DFT results

gas-phase ion-pair formation e⁻ + AlCl2(SMe) → AlCl(SMe)⁺ + Cl⁻ + e⁻ by B2GP-PLYP-D3(BJ)//ωB97X-D3(BJ) (remark: not checked against measurements) => thermochemical threshold E_th(0 K) 8.64 eV
reaction TiCp(NH)Cl* → TiCpCl* + NH* on N/Ti-terminated TiN(100) by harmonic transition-state theory on r²SCAN+rVV10//rev-vdW-DF2 (remark: the same calculation in rev-vdW-DF2 missed its lab check on barriers) => log10 k_f(200 °C) in s⁻¹ -12.2, log10 k_f(300 °C) in s⁻¹ -7.8, log10 k_f(400 °C) in s⁻¹ -4.7, log10 of the reverse rate constant in s⁻¹ at 300 °C, per site at unit coverages 7.3
amorphous gallium-zinc oxide (1:1 Ga:Zn), Zn atom (neighbours O at 1.92, 1.95 and 1.96 Å; H at 1.63 Å; nearest metal Zn at 2.99 Å; 1.63 Å from the defect) at an O vacancy holding two H (charge +2; as one H on metal and a hydroxyl; the missing O was bonded to 2 Ga and 1 Zn; nearest metals Ga at 1.7 Å, Ga at 2.1 Å, Zn at 2.2 Å, Zn at 3.3 Å and Zn at 3.5 Å) by r²SCAN (remark: not checked against measurements; a learned potential made the glass; without the cell's charged background, about 0.2 eV higher per unit of positive charge; with the core hole its sign may differ) => Zn 1s binding energy shift without final-state effects, relative to the Zn average in the defect-free film 0.83 eV, Zn 1s binding energy shift in the initial-state approximation, relative to the same atom without the defect 0.74 eV
formation of MoNCl* and H* from Mo(NH)Cl* on the Mo/N-terminated β-Mo2N(001) slab by harmonic transition-state theory on RPBE//rev-vdW-DF2 => log10 k_f(200 °C) in s⁻¹ 3.0, log10 k_f(300 °C) in s⁻¹ 4.8, log10 k_f(400 °C) in s⁻¹ 6.0, log10 of the reverse rate constant in s⁻¹ at 300 °C, per site at unit coverages 3.9
4H-SiC/SiO2 heterostructure formed on the polar faces, O atom (bonded to 1 H at 0.96 Å and 1 Si at 1.60 Å with an angle of 119°; 4.8 Å from the defect's centre; 3.5 Å into the amorphous SiO2 from the interface at the Si face (0001) of 4H-SiC) at an O vacancy (charge 0; 3.8 Å into the amorphous SiO2 from the interface at the C face (000-1) of 4H-SiC) in a stack by r²SCAN ΔSCF on HSE06 geometries (remark: atoms' shifts narrowly missed their lab check; one small model of the interface) => O 1s core-level shift relative to the same atom in the defect-free structure 0.13 eV
H-covered Si(001)-2×1, reaction Cl(g) + H* → HCl(g) (abstraction by a radical) at a surface Si atom, 2.36 nm² cell by r²SCAN+rVV10 (remark: an electron probably moves on adsorption; other bonds change too; the surface has already gained unpaired spins) => change in zero-point energy on adsorption, before reaction 0.04 eV
the gas-phase dissociation nBuSH⁻ (in loosely held pieces) → nBu + SH⁻, parent molecule: 1-butanethiol by ωB97M-V//ωB97X-D3(BJ) (remark: not checked against measurements; the ion is at best metastable) => D(0 K) 0.28 eV
a-InGaZnO (In:Ga:Zn = 4:2:3), Ga atom (bonded to 5 O; 3.95 Å from the defect) at an O vacancy (charge 0; the missing O was bonded to 3 In and 1 Zn; nearest metals In at 1.9 Å, In at 2.2 Å, Zn at 2.3 Å, In at 2.3 Å and Zn at 3.2 Å) by r²SCAN (remark: such values missed their lab check; a learned potential made the glass; it may ionize in a larger cell) => C_Q (e²qQ/h) of ⁷¹Ga -5.9 MHz, quadrupolar asymmetry parameter η_Q 0.54